DFT results

[RPBE on rescaled r2SCAN geometries] Cu in Fm-3m, Ti-Ti pair (Ti on Cu's site), 108-site supercell, 3.56 Å apart, on lattice sites 3.57 Å apart, sharing 4 host neighbours (remark: the same calculation in r2SCAN missed its lab check on indium's pairs in Cu and Ag; the interaction reaches far, so further shells and periodic images may matter): binding energy (positive if they attract) = 0.090 eV
[HSE06+rVV10 on r2SCAN+rVV10 geometries] single Zr atom on free-standing ML 1H-MoS2 with one empty S column (remark: the same calculation in r2SCAN+rVV10 missed its lab check): binding energy (at its deepest site, against the free atom, positive if bound) = 6.86 eV, energy relative to the free atom (at the transition state for passing through) = -3.17 eV, energy relative to an adatom on the pristine sheet (at its deepest site) = -3.73 eV, energy relative to an adatom on the pristine sheet (at the transition state for passing through) = -0.04 eV
[r2SCAN+rVV10] single Zn atom on free-standing ML 1H-WSe2 with a pair of nearest-neighbour vacant Se columns (remark: this method missed its lab check): binding energy (at its deepest site, against the free atom, positive if bound) = 1.38 eV, energy relative to the free atom (at the transition state for passing through) = -0.31 eV, energy relative to bulk Zn (at its deepest site) = 0.31 eV, energy relative to bulk Zn (at the transition state for passing through) = 1.37 eV, energy relative to an adatom on the pristine sheet (at its deepest site) = -1.19 eV, energy relative to an adatom on the pristine sheet (at the transition state for passing through) = -0.13 eV
[RPBE on r2SCAN+rVV10 geometries] one Mn atom on free-standing nanoporous graphene with a H-terminated one-ring pore (6 C atoms removed, 6 rim atoms each bonded to one H) (remark: the same calculation in r2SCAN+rVV10 missed its lab check): binding energy (at its deepest site, against the free atom, positive if bound) = 0.23 eV, energy relative to the free atom (at the transition state for passing through) = 1.01 eV, energy relative to an adatom on the pristine sheet (at its deepest site) = -0.47 eV, energy relative to an adatom on the pristine sheet (at the transition state for passing through) = 0.77 eV
[r2SCAN+rVV10 on rev-vdW-DF2 geometries] single Y atom on freestanding pristine monolayer 1H-TaS2 (remark: this method missed its lab check; noisy, as this method makes the sheet falsely magnetic): binding energy (at its deepest site, against the free atom, positive if bound) = 6.52 eV, energy relative to the free atom (at the transition state for passing through) = -2.43 eV
[RPBE on r2SCAN+rVV10 geometries] single Ni atom on unsupported monolayer hexagonal BN with one B vacancy at 2% equibiaxial tensile strain (remark: the same calculation in r2SCAN+rVV10 missed its lab check): binding energy (at its deepest site, against the free atom, positive if bound) = 7.23 eV, energy relative to the free atom (at the transition state for passing through) = -6.40 eV, energy relative to an adatom on the pristine sheet (at its deepest site) = -6.66 eV, energy relative to an adatom on the pristine sheet (at the transition state for passing through) = -5.84 eV
[HSE06+rVV10 on r2SCAN+rVV10 geometries] one Co atom on free-standing monolayer 1T-HfS2 with one S vacancy in the upper face (remark: the same calculation in r2SCAN+rVV10 missed its lab check): binding energy (at its deepest site, against the free atom, positive if bound) = 3.22 eV, energy relative to the free atom (at the transition state for passing through) = -1.49 eV, energy relative to an adatom on the pristine sheet (at its deepest site) = -0.54 eV, energy relative to an adatom on the pristine sheet (at the transition state for passing through) = 1.19 eV
[r2SCAN+rVV10] single Ni atom on unsupported pristine single-layer graphene at 2% equibiaxial tensile strain (remark: this method missed its lab check): binding energy (at its deepest site, against the free atom, positive if bound) = 1.43 eV, energy relative to the free atom (at the transition state for passing through) = 5.44 eV, energy relative to bulk Ni (at its deepest site) = 3.42 eV, energy relative to bulk Ni (at the transition state for passing through) = 10.28 eV
[rev-vdW-DF2 on r2SCAN+rVV10 geometries] one rhenium atom on an unsupported, defect-free monolayer of 1T-SnS2 (remark: the same calculation in r2SCAN+rVV10 missed its lab check; may not be converged; a second code binds it more weakly): binding energy (at its deepest site, against the free atom, positive if bound) = 7.97 eV, energy relative to the free atom (at the transition state for passing through) = -3.97 eV
[HSE06+rVV10 on r2SCAN+rVV10 geometries] one Zn atom on freestanding graphene with a single C vacancy surrounded by 3 substitutional N atoms in place of its rim atoms (remark: the same calculation in r2SCAN+rVV10 missed its lab check): binding energy (at its deepest site, against the free atom, positive if bound) = 2.04 eV, energy relative to the free atom (at the transition state for passing through) = -0.93 eV, energy relative to an adatom on the pristine sheet (at its deepest site) = -1.89 eV, energy relative to an adatom on the pristine sheet (at the transition state for passing through) = -0.78 eV
[r2SCAN+rVV10] Re on free-standing graphene with an N_4 divacancy (N substituting rim carbons) (remark: this method missed its lab check; a second code binds it more weakly): binding energy (at its deepest site, against the free atom, positive if bound) = 7.16 eV, energy relative to the free atom (at the transition state for passing through) = -7.11 eV
[HSE06+rVV10 on r2SCAN+rVV10 geometries] one Pt atom on free-standing graphene with a four-atom hole (one C and its three neighbours) (remark: the same calculation in r2SCAN+rVV10 missed its lab check): binding energy (at its deepest site, against the free atom, positive if bound) = 5.34 eV, energy relative to an adatom on the pristine sheet (at its deepest site) = -3.75 eV